Calculated properties

[binary-encounter-Bethe (BEB) theory on Hartree-Fock orbitals with an ωB97M-V threshold] gaseous CH2FCl, name: chlorofluoromethane (remark: not checked against measurements): total electron-impact ionization cross section at 12 eV = 0.0281 Å², total electron-impact ionization cross section at 15 eV = 0.521 Å², total electron-impact ionization cross section at 20 eV = 1.67 Å², total electron-impact ionization cross section at 30 eV = 3.68 Å², total electron-impact ionization cross section at 50 eV = 5.62 Å², total electron-impact ionization cross section at 70 eV = 6.20 Å²
[r2SCAN+rVV10] a-Si3N4 with 4.3 NH2/nm² and 4.3 NH/nm², reaction [C4H10O3Si]H* + Hf(NMe2)4 → [C4H10O3Si]Hf(NMe2)3* + HNMe2 (Hf(NMe2)4 = tetrakis(dimethylamido)hafnium) at a full inhibitor layer of butyltrihydroxysilane (bound by Si(nBu)(OH)3 + NH2* → SiC4H11O3* + NH3; 3.4 per nm²), 1.16 nm² of surface per supercell (remark: not checked against measurements; its edge-sharing tetrahedra may be unusually reactive; one patch of a glass that a learned potential made; the slab has a lower form): transition-state level, with the zero of energy at the separated reactants = -0.30 eV, ΔE‡ (from the adsorbed state) = 0.50 eV, ΔE, separated reactants → adsorbed products = -1.30 eV, ΔE, separated reactants → separated products = -1.02 eV
[r2SCAN+rVV10] clean Pt(111), reaction Ru(tmm)(CO)3 → Ru(tmm)(CO)2* + CO* (Ru(tmm)(CO)3 = tricarbonyl(trimethylenemethane)ruthenium) at a full inhibitor layer of ethanol (bound by EtOH → C2H5O* + ½ H2; 4.2 per nm²), less one molecule per cell,, 1.67 nm² of surface per supercell (remark: not checked against measurements): ΔE, separated reactants → adsorbed products = -0.66 eV
[HSE06 on r2SCAN geometries] Si (space group Fd-3m, cubic), substitutional Sn on the Si site at the Lomer dislocation core, Burgers vector 1/2⟨110⟩, line along ⟨110⟩, glide plane (001), core structure: 5/7 ring, one defect per 15.4 Å of line (remark: the same calculation in r2SCAN missed its lab check; the crystal between the cell's cores is strongly sheared): E_b to the dislocation (q = 0, E_b > 0 attractive) = 0.99 eV
[BEEF-vdW on rescaled rev-vdW-DF2 geometries] Ti in place of one Rh atom 4.5 Å below the stepped Rh(211) surface (remark: the same calculation in rev-vdW-DF2 missed its lab check on pure metals): Ti_Rh defect formation energy with chemical potentials from solid Ti and solid Rh = -2.21 eV
[ωB97M-V//ωB97X-D3(BJ)] reaction Ru(C2H4)(CO)3⁺(g) → Ru(CO)3(g) + C2H4⁺(g) (remark: not checked against measurements; far from the other functionals): E_diss at 0 K = 4.71 eV
[DD-r2SCAN] InGaZnO4 (space group P2/m, monoclinic), zinc antisite on the indium site, cation-ordered structure, lowest-energy configuration for each charge state (remark: the supercell may bias an open shell's anisotropy; not checked against measurements): lowest eigenvalue of the elastic dipole tensor in charge state +1, with the Fermi level at the VBM (positive for lattice expansion) = -6.8 eV, median eigenvalue of P_ij for q = +1 and E_F = E_v (positive = lattice expansion) = -1.9 eV, largest principal value of the elastic dipole tensor in charge state +1 with the Fermi level at the VBM (positive for lattice expansion) = 3.1 eV
[rev-vdW-DF2] surface reaction CH3NC(CH)O_ads → CH3NC(C)O_ads + H_ads on single-crystal Ru(10-11) (remark: not checked against measurements): reaction energy at infinite separation of the adsorbed species = -0.41 eV
[ωB97M-V//ωB97X-D3(BJ)] gaseous Ni(dmap)2, name: bis(1-dimethylamino-2-propoxo)nickel: singlet–triplet electronic energy gap (E_T − E_S) = 0.16 eV
[HSE06 ΔSCF] SiO2 on a 4H-SiC(11-20) substrate, C atom (bonded to 1 O at 1.45 Å and 3 Si at 1.86 to 1.92 Å; 2.2 Å from the defect's centre; 0.7 Å into the 4H-SiC from the interface) at a Si dangling bond (backed by three C) with added F (charge 0; 0.2 Å into the 4H-SiC from the interface) in a stack (remark: atoms' shifts narrowly missed their lab check; one small model of the interface): C 1s BE shift (reference: mean peak position inside defect-free 4H-SiC) = 1.67 eV
[GGA-PBEsol] Al3Ta (space group I4/mmm), interstitial Ta, D022 structure (remark: not checked against measurements; its lowest form is Ta on Al's site plus Al interstitial): effective formation energy at 300 °C and exact stoichiometry = 5.27 eV, pair binding energy (Ta on Al's site and Al interstitial, positive = bound) = 0.11 eV
[PBEsol on r2SCAN geometries] BN (space group F-43m, cubic), C substituting for B at an intrinsic stacking fault (ISF) on (111), net charge +1 e (remark: not checked against measurements): dopant segregation energy at the site closest to the fault plane, taken from the side of the polar fault with the lower dopant energy, negative values meaning segregation is favored = 0.051 eV, dopant segregation energy at the most favorable site near the fault, taken from the side of the polar fault with the lower dopant energy, negative values meaning segregation is favored = -0.025 eV
[r2SCAN with HSE06 band edges] C (space group Fd-3m), Fe on C's site (remark: this method missed its lab check): highest stable defect charge state = 1 e, lowest stable defect charge state = -1 e
[ωB97X-D3(BJ)] gaseous TaCl4(NH2)⁻, doublet, anion of: amidotetrachlorotantalum: maximum Cl-Ta-N angle = 115 deg
[PBE0-D3(BJ)//ωB97X-D3(BJ)] the gas-phase ligand exchange Nb(CH3)3Cl2 + SiH2Cl2 → Nb(CH3)2Cl3 + SiH2ClCH3 (remark: not checked against measurements): 298 K reaction enthalpy = -65.9 kJ mol⁻¹
[optB88-vdW//rev-vdW-DF2] the reaction Ni(tmeda)Cl2(g) + 5/2 SiH4(g) → NiSi2(s) + tmeda(g) + 1/2 SiCl4(g) + 5 H2(g), tmeda: tetramethylethylenediamine (remark: this method missed its lab check, putting depositions too far uphill): ΔE_elec of reaction = -1.91 eV, Gibbs free energy of reaction at 200 °C and 1 bar partial pressure of each gas = -3.80 eV, Gibbs free energy of reaction at 300 °C and 1 bar partial pressure of each gas = -4.15 eV, Gibbs free energy of reaction at 400 °C and 1 bar partial pressure of each gas = -4.50 eV
[B3LYP-D4/C-PCM] first intermediate in the aqueous cleavage of the Si-O bond of SiH(OSiH3)2-OSiH3 (a cluster model of hydrogen silsesquioxane) by HF with H3O⁺, 3 further explicit waters, etchant at 1 mol/L, its parts already together, associative path; at this point: adduct: d(Si–O) for the bond to the leaving group = 1.668 Å, Si-F bond length (entering group) = 1.699 Å, angle between the newly formed bond and the leaving-group bond = 95 deg
[r2SCAN + a Boltzmann size-effect model] Li2PtGa (space group F-43m, cubic), (001) single crystal, in-plane transport perpendicular to [110], fully diffuse surface scattering (p = 0) (remark: not checked against measurements; its bulk resistivity comes from a calculation that missed its lab check): thin-film resistivity at 295 K and 5 nm thickness = 18.6 μΩ-cm, thin-film resistivity at 295 K and 10 nm thickness = 13.7 μΩ-cm, thin-film resistivity at 295 K and 20 nm thickness = 11.0 μΩ-cm
[rev-vdW-DF2//r2SCAN+rVV10] amorphous HfF4, reaction Hf(CH3)* + F* + CH4(g) → Hf(CH3)2* + HF(g) at a top Hf atom (originally bonded to 6 F), periodic surface cell, 1.39 nm² in area (remark: not checked against measurements; one site of one small amorphous model): ΔE_uptake of the ligand = 2.33 eV
[r2SCAN+rVV10] amorphous SiO2 surface with OH at an areal density of 4.1 nm⁻², C atom (bonded to H, O and 2 C) of intact adsorbed AlMe2(OiPr), coverage 0.69 × 10¹⁴ cm⁻² (remark: one small patch, and a learned potential made the glass; the surface is metastable, as it has a lower form; at best metastable, as a reacted form is lower): carbon–hydrogen bond length = 1.10 Å, carbon–oxygen bond length = 1.48 Å, interatomic distance between bonded C atoms = 1.51 Å, perpendicular height above the outermost heavy atom of the adsorbate-free substrate = 1.2 Å
[r2SCAN+rVV10] wz-Al0.75Sc0.25N with a cation-site Y concentration of 8.33%, (0001) film, in-plane biaxial strain +2%, a single quasi-random Al32Sc12Y4N48 configuration, best (lowest) unconstrained path found for reversing P in 48 f.u. (remark: not checked against measurements): barrier height for polarization switching = 53.5 meV per formula unit
[transition-state theory on rev-vdW-DF2] adsorbed Ru monomer on clean θ-TaN(0001) (Ta-terminated) (remark: the same calculation in r2SCAN+rVV10 missed its lab check on barriers): hopping rate per path in the easiest direction at 25 °C = 180000 s⁻¹, hopping rate per path in the easiest direction at 100 °C = 4.9e+06 s⁻¹, hopping rate per path in the easiest direction at 250 °C = 2.1e+08 s⁻¹, hopping rate per path in the easiest direction at 400 °C = 1.7e+09 s⁻¹
[HSE06 on r2SCAN+rVV10 geometries] Al-doped antipolar orthorhombic Pbca HfO2 with 6.25% Al on the cation sites and 1.56% charge-compensating O vacancies on the O sites, epitaxially strained to the (111) plane of the polar phase at +3% biaxial strain, in its own lowest-energy orientation, single Hf30Al2O63 SQS (remark: not checked against measurements): energy difference with respect to the film in the monoclinic phase = 49.4 meV per formula unit
[GGA-PBEsol] ZrO2:Sr (monoclinic P21/c, 6.25 cat.% Sr, compensating V_O at 3.12% of O sites, dopants sequentially filling adjacent cation planes ⊥ polar-phase c axis), fully relaxed Zr30Sr2O62 supercell: mean static dielectric constant at fixed strain = 20.4, smallest eigenvalue of the static ε_r tensor at zero strain change = 17.6, middle eigenvalue of the static dielectric tensor at fixed strain = 20.9, maximum principal value of the clamped static dielectric tensor (constant strain) = 22.6
[optB88-vdW on rev-vdW-DF2 geometries] alpha-phase Al2O3 with a clean exposed (0001) plane, ordered monolayer of the phosphonic acid C6H7O3P (R-PO(OH)2 → RPO3H* + H*, R = phenyl, H* on a surface anion), surface density 5.11 molecules per nm², 2 in each cell (remark: not checked against measurements; protons moved, so the layer isn't quite the equation's product; includes a rearrangement of the surface): grafting energy per molecule from the vapour onto the ungrafted surface (favourable when negative) = -4.03 eV
[ωB97M-V/SMD//B3LYP-D4] Ge cluster model GeH(GeH3)(OH)-GeH3 undergoing Ge-Ge oxidation by peroxyacetic acid in water, 1 M etchant, +3 explicit H2O, multi-step oxidation (remark: this method missed its lab check; probably too high, as this functional overestimates saddles with a long O-O bond; ωB97M-V's barriers for Ge and SiGe are far above those from measured etch rates): in vacuo electronic energy contribution to the free energy of activation at 25 °C = 61.2 kJ mol⁻¹, continuum solvation contribution to ΔG‡ at 25 °C = -11.0 kJ mol⁻¹, zero-point component ΔE_ZPE of the Gibbs activation energy at 25 °C = 2.6 kJ mol⁻¹, ΔH‡_thermal (25 °C, excl. ZPE) = 2.7 kJ mol⁻¹, entropic component of the activation free energy (−TΔS, 25 °C) = 50.8 kJ mol⁻¹
[r2SCAN+rVV10] a-HfO2 slab with 6.7 surface OH per nm², reaction [C4H9O3P]H* + HfI4 → [C4H9O3P]HfI3* + HI at a full inhibitor layer of butylphosphonic acid (bound by BuPO3H2 + OH* → PC4H10O3* + H2O; 3.3 per nm²), less one molecule per cell,, 1.19 nm² of surface per supercell (remark: one patch of a glass that a learned potential made): atoms-in-molecules (AIM) charge of the reacting O atom at the transition state = -1.48 e, atoms-in-molecules (AIM) charge of the reacting H atom at the transition state = 0.26 e, atoms-in-molecules (AIM) charge of the reacting Hf atom at the transition state = 2.33 e, atoms-in-molecules (AIM) charge of the reacting I atom at the transition state = -0.24 e
[GGA-PBEsol] wz-ZnO with a cation-site Be concentration of 41.7%, zero stress, one Zn28Be20O48 special quasirandom structure (SQS), single-domain (remark: the same calculation in r2SCAN+rVV10 missed its lab check): piezoelectric strain constant d33 = 5.5 pm/V, piezoelectric strain constant d31 = -3.0 pm/V, piezoelectric strain constant d15 = -6.0 pm/V, d33,f piezo coefficient of a clamped thin film (c-axis direction) = 3.01 pm/V
[LDA] perovskite-phase BaTiO3 with Hf occupying 1 of the Ti sites in 8 formula units, fully relaxed, R3m, pseudocubic setting, a ≤ b ≤ c (remark: not checked against measurements): lattice parameter a = 3.975 Å, cell length b = 3.975 Å, length of lattice vector c = 3.975 Å, V_f.u. = 62.78 Å^3, average bond angle at anions shared by neighboring octahedra = 174.0 deg, largest deviation of α, β or γ from 90° = 0.1 deg
[ωB97M-V/SMD//B3LYP-D4] aqueous cleavage of the Si-O bond of Si(OH)2-O in the ring Si(OH)2O(Si(OH)2O) (a cluster model of strained SiO2) by HF, microsolvated by 3 extra waters, 1 mol/L etchant, associative route (remark: this method missed its lab check): electronic energy of the pre-reaction complex with respect to the separated reactants = -46.8 kJ mol⁻¹, E_elec rel. to isolated reactants (TS1, Si-F formation/H transfer) = -35.6 kJ mol⁻¹, E_el(adduct intermediate) − E_el(separated reactants) = -89.6 kJ mol⁻¹, E_elec(TS2, Si–O breaking and H transfer) − E_elec(separated reactants) = -85.5 kJ mol⁻¹, electronic energy of the exit-channel complex relative to the separated-reactant asymptote = -160.3 kJ mol⁻¹
[HSE06 on r2SCAN+rVV10 geometries] polar Pca2₁ HfO2 containing Ba on 3.12% of cation sites together with compensating O-site vacancies on 1.56% of O sites, epitaxially strained to the (111) plane of the polar phase at -2% biaxial strain, in its own lowest-energy orientation, single Hf31BaO63 SQS (remark: not checked against measurements): theoretical band gap (counting any defect levels) = 5.53 eV
[ωB97X-D3(BJ)] gaseous Ni(OH)(acac), name: (acetylacetonato)(hydroxo)nickel: shortest central atom–ligand distance d(Ni–O) = 1.762 Å, longest Ni(center)–O(ligand) distance = 1.954 Å, O-Ni-O bond angle (min.) = 95 deg, ∠(O–Ni–O)_max = 157 deg